Calculated properties

water-induced In–P bond scission in aqueous In(OH)₂(H₂O)-PH₂ (a molecular model of InP), 1 further explicit water, in pure water, hydrolysis; PBE0-D3(BJ)/SMD//B3LYP-D4 (remark: this method missed its lab check; includes the metal's uptake of water; the metal may hold too few waters); relative Gibbs energy of the pre-reactive complex (25 °C, separated reactants as zero): -2.3 kJ mol⁻¹; Gibbs energy of the first transition state relative to the separated reactants (3 H transfers, 25 °C): 79.3 kJ/mol; relative Gibbs free energy of the intermediate at 25 °C (bond not yet cleaved, nothing new on the metal centre apart from water, separated reactants = 0): 43.6 kJ mol⁻¹; Gibbs free energy of the product complex relative to the separated reactants at 25 °C: 50.9 kJ mol⁻¹
pre-reaction complex of the gas-phase protolysis InF₃ + HCl → InClF₂ + HF, spin multiplicity 1; ωB97X-D3(BJ); r(In–F) of the scissile bond: 1.96 Å; Mayer bond order (MBO) of the In–F bond cleaved during the reaction: 0.77; r(H–Cl) of the scissile bond: 1.30 Å; Mayer bond order (MBO) of the H–Cl bond cleaved during the reaction: 0.91; r_In–Cl (bond formed during the reaction): 2.67 Å; Mayer bond order (MBO) of the In–Cl bond created during the reaction: 0.35
bcc Mo(110)/bcc Mo(110) contact with a bcc Nb(110) interlayer 4 atomic planes thick, bottom → top, ε_max = 3.1%, close-packed rows ∥; r2SCAN (remark: this method missed its lab check; an idealized interface); W_ad (Nb/upper Mo): 5.53 J m-2
a-InGaZnO₄ (low density, 5.53 g/cc), O atom (bonded to 1 In, 1 Ga and 1 Zn; 2.89 Å from the defect) at interstitial H (charge -1; as H on metal; nearest metals Zn at 1.7 Å, In at 1.9 Å, Ga at 3.1 Å, Ga at 3.4 Å and Zn at 3.4 Å); LAK on r²SCAN geometries (remark: such values missed their lab check; a learned potential made the glass; usually not the lowest form at this charge); ¹⁷O quadrupole coupling C_Q (eQV_zz/h): 4.65 MHz
H-terminated Si(001)-(2×1) except at the reaction site, reaction GeCl2(g) → GeCl2* (addition to dangling bonds; the Ge atom bridges the two sites) at the two atoms of one dimer (bare Ge and bare Ge), 2.36 nm² supercell; RPBE//r²SCAN+rVV10 (remark: not checked against measurements); reaction energy ΔE, separated reactants → product: -0.53 eV
boron-doped wurtzite Al₀.₆₇Sc₀.₃₃N (16.7% of cation sites), (0001) layer, -2% biaxial strain, one quasi-random Al₂₄Sc₁₆B₈N₄₈ structure, lowest polarization-inversion path found with no constraint on the path, 48 formula units; LDA (remark: not checked against measurements); energy barrier for polarization reversal: 53.2 meV per formula unit
Ni(CH₂CHCH₂)(CH₂CCH₂) dissociation into Ni(CH₂CHCH₂) and CH₂CCH₂ on the Ni-terminated (100) surface of δ-Ni₂Si (lattice axes b < a < c); RPBE//rev-vdW-DF2; intrinsic activation energy of the surface step, from the adsorbed reactant: 0.53 eV
Al/Co-terminated CoAl(110) with one Co atom 0.2 Å below the surface replaced by Ru; r²SCAN+rVV10 on rescaled rev-vdW-DF2 geometries (remark: the same calculation in rev-vdW-DF2 missed its lab check on pure metals; the slab may have a lower magnetic state; run without spin, though it may be magnetic); E_sub (Ru from Ru(s), Co to FM Co(s)): -0.36 eV; energy change on moving the impurity to this site from an equivalent site 4.1 Å below the surface: -0.03 eV
partially Cl-substituted Si(100)-(2×1):H (one H per dimer atom, 1.7 H nm⁻² exchanged for Cl), reaction H(surface) + 1/2 Cl2(g) → Cl(surface) + 1/2 H2(g), 1.18 nm² supercell; RPBE//r²SCAN+rVV10 (remark: r2SCAN+rVV10 missed its lab check on metals); mean energy change of the reaction on going from zero to this coverage: -1.55 eV
Ge,Ti-codoped polar orthorhombic Hf₀.₅Zr₀.₅O₂ (Pca2₁) with 6.25% Ge and 6.25% Ti on the cation sites, zero external stress, random alloy modelled by one Hf₁₄Zr₁₄Ge₂Ti₂O₆₄ SQS; r2SCAN (remark: not checked against measurements; uncertain, as one strain is very soft); arithmetic mean of the Voigt and Reuss bulk moduli: 117 GPa; Hill shear modulus, G_H: 69 GPa
gaseous GaH(NMe3), name: hydrido(trimethylamine)gallium; binary-encounter-Bethe (BEB) theory on Hartree-Fock orbitals with an ωB97M-V threshold (remark: not checked against measurements); Maxwellian EII rate coefficient at kT_e = 2 eV: 1.3e-15 m³/s; Maxwellian EII rate coefficient at kT_e = 3 eV: 6.2e-15 m³/s; Maxwellian EII rate coefficient at kT_e = 5 eV: 2.7e-14 m³/s; Maxwellian EII rate coefficient at kT_e = 10 eV: 1.1e-13 m³/s
alpha-quartz SiO₂, Hᵢ center, C1-symmetric defect with net charge -1; HSE06 at r²SCAN's lattice; bond length r(H–Si) in the defect centre: 1.511 Å
alpha-quartz GeO₂, Vac_Ge center, charge -1, spin 1/2, about C1 symmetry, nucleus: Ge with 4 O at 1.73 to 1.74 Å, 4.42 Å from the atom with the most spin; HSE06 (remark: this charge is never the stable one); ∫(ρ↑ − ρ↓) dV over the atom's Voronoi cell: -0.001 electrons
polar orthorhombic (Pca21) HfO₂ with Ca on 9.38% of the cation sites and compensating vacancies on 4.69% of the O sites, zero external stress, random alloy modelled by one Hf₂₉Ca₃O₆₁ SQS; r²SCAN+rVV10 (remark: the polar phase is strongly distorted; a more distorted form of the stress-free polar phase is lower); CN_eff(Ca): 6.6; mean bond length at Ca sites: 2.340 Å; CN_eff(Hf): 6.5; mean bond length at Hf sites: 2.123 Å; CN_eff(O): 3.4; mean bond length at O sites: 2.133 Å
gas-phase dissociative ionization e⁻ + BCl(OEt) → BCl + OEt⁺ (rearranged) + 2 e⁻; CCSD(T)//ωB97X-D3(BJ) (remark: not checked against measurements); thermochemical reaction threshold ΔE(0 K): 10.35 eV
surface reaction CH₂CHCH₂(ads) + O(ads) → CH₂CCH₂(ads) + OH(ads) on Ru(0001); harmonic transition-state theory on r²SCAN+rVV10//rev-vdW-DF2 (remark: the same calculation in rev-vdW-DF2 missed its lab check on barriers); log10 of the forward rate constant in s⁻¹ at 200 °C, per site at unit coverages: -3.6; log10 of the forward rate constant in s⁻¹ at 300 °C, per site at unit coverages: -0.6; log10 of the forward rate constant in s⁻¹ at 400 °C, per site at unit coverages: 1.5; log10 of the reverse rate constant in s⁻¹ at 300 °C, per site at unit coverages: 5.0
pristine TiN(100), bis(ethylbenzene)molybdenum adsorbed on a full inhibitor layer of ethanol (bound by EtOH → C2H5O* + ½ H2; 6.7 per nm²), surface cell area 1.78 nm²; r²SCAN+rVV10 (remark: not checked against measurements; its electronic state is in doubt); molecular adsorption energy (negative if bound): -0.67 eV
alpha-Al₂O₃ [R3̄c], C_Al center, off-centre C configuration, q = +1, n_def = 1 × 10^20 cm^-3, phonon–electron scattering omitted, directional avg.; HSE06 (partly with r²SCAN force constants) + T-matrix and Boltzmann transport (remark: the same calculation in r2SCAN missed its lab check on dopants that give free carriers; the defect's scattering is probably a little low); lattice thermal conductivity suppression (1 − κ_L/κ_L,0) at 300 K: 23 %; additional thermal resistivity at 300 K: 7.9 m K/kW
cyclo[CH2CH2CH2CH2CH2] adsorbed on Cu(111); optB88-vdW//rev-vdW-DF2 (remark: the same calculation in rev-vdW-DF2 missed its lab check); surface binding energy of the adsorbate, E_b (negative if bound): -0.55 eV; energy of formation from CH₄(g) and H₂(g): 2.93 eV
NH3 adsorbed on Mo/Si-terminated tetragonal MoSi2(110); RPBE//rev-vdW-DF2 (remark: the same calculation in rev-vdW-DF2 missed its lab check); surface binding energy of the adsorbate, E_b (negative if bound): -0.71 eV
PtCl(CO)₂ → PtCl(CO) + CO (gas phase); B2GP-PLYP-D3(BJ)//ωB97X-D3(BJ) (remark: not checked against measurements); BDE at 0 K: 1.09 eV
gas-phase reaction SiH3(NsBu2) + H2O → SiH2(NsBu2)(OH) + H2; ωB97M-V//PBE0-D3(BJ) (remark: not checked against measurements; the barrier from the reactants' complex may be much higher); apparent enthalpy barrier of the single step at 298 K, relative to infinitely separated reactants: 131.3 kJ mol⁻¹; activation Gibbs energy ΔG‡ at 298 K and 1 bar for a single step, with separated reactants as the zero of energy: 180 kJ mol⁻¹; activation Gibbs energy ΔG‡ at 500 K and 1 bar for a single step, with separated reactants as the zero of energy: 214 kJ mol⁻¹; activation Gibbs energy ΔG‡ at 700 K and 1 bar for a single step, with separated reactants as the zero of energy: 248 kJ mol⁻¹
4H-SiC, B_C-N_C associate, 4H polytype, charge +1, spin 1/2, on the hexagonal site of C and the quasi-cubic site of C, about C1 symmetry, nucleus: N with 4 Si at 1.89 to 1.91 Å, part of the defect, 3.09 Å from the atom with the most spin; HSE06; smallest-magnitude principal value of the ¹⁴N hyperfine tensor: -0.45 MHz; principal component of A(¹⁴N) with the second-largest magnitude: 0.46 MHz; A(¹⁴N) principal value (largest in magnitude): -0.60 MHz; part of the ¹⁴N hyperfine constant a_iso due to core-electron spin polarization: -0.29 MHz
a-Ga₂O₃, 108 O atoms, quenched sample no. 2, free of defects; r2SCAN (remark: not checked against measurements; a learned potential made the glass); site-to-site standard deviation of the initial-state oxygen 1s core-level shift: 0.37 eV; minimum initial-state O 1s binding energy shift relative to the mean: -1.08 eV; maximum initial-state O 1s CLS (site BE minus the atoms' mean BE): 0.86 eV